First-principles data

DLPNO-CCSD(T)/CBS//B3LYP-D4 plus ωB97M-V/SMD solvation run on transformation of CH3C(O)OOH plus GeF(OH)(SiH3)2 into CH3COOH plus GeF(OH)(SiH3)(OSiH3) under aqueous conditions, undissociated molecules at 1 mol/L in pure water, no explicit solvent (remark: checked against only a few measurements) finished: free energy of reaction ΔGr (T = 25 °C) = -465.1 kJ mol⁻¹
DLPNO-CCSD(T)/CBS//B3LYP-D4 plus ωB97M-V/SMD solvation run on reaction H3PO4 + Ti(OH)3(OSiF3) → SiF3(OP(O)(OH)2) + Ti(OH)4 in aqueous solution, undissociated molecules at 1 mol/L in pure water, no explicit solvent (remark: checked against only a few measurements) finished: free energy of reaction ΔGr (T = 25 °C) = 41.2 kJ mol⁻¹